DFT results

Compound & Case & Theory & Remark & Electron-impact ionization rate coefficient (Maxwellian electrons, kT = 2 eV) [m³/s] & Electron-impact ionization rate coefficient (Maxwellian electrons, kT = 3 eV) [m³/s] & Electron-impact ionization rate coefficient (Maxwellian electrons, kT = 5 eV) [m³/s] & Electron-impact ionization rate coefficient (Maxwellian electrons, kT = 10 eV) [m³/s] \\
\hline
gaseous SnMe(NH2) & name: amido(methyl)tin & binary-encounter-Bethe (BEB) theory on Hartree-Fock orbitals with an ωB97M-V threshold & not checked against measurements & 6.4e-16 & 3.8e-15 & 2e-14 & 8.4e-14 \\
gaseous InMe2(OiPr) & name: isopropoxodimethylindium & binary-encounter-Bethe (BEB) theory on Hartree-Fock orbitals with an ωB97M-V threshold & not checked against measurements & 4.3e-16 & 3.4e-15 & 2.3e-14 & 1.3e-13 \\
gaseous PdCp(OH) & name: (cyclopentadienyl)(hydroxo)palladium & binary-encounter-Bethe (BEB) theory on Hartree-Fock orbitals with an ωB97M-V threshold & not checked against measurements; Hartree-Fock's electronic state may differ from DFT's; a ground state's spin is unsure & 6.9e-16 & 4.3e-15 & 2.4e-14 & 1.1e-13 \\
gaseous Ni(CO)2(SMe2) & name: dicarbonyl(dimethyl sulfide)nickel & binary-encounter-Bethe (BEB) theory on Hartree-Fock orbitals with an ωB97M-V threshold & not checked against measurements; its ionization threshold is unsure; Hartree-Fock's electronic state may differ from DFT's & 4.3e-16 & 2.8e-15 & 1.7e-14 & 9.4e-14 \\